Calculated properties

monoclinic PbSnHf2O8 (#5) | SOGGA | hole mass (harmonic mean over directions) 2.453 m_e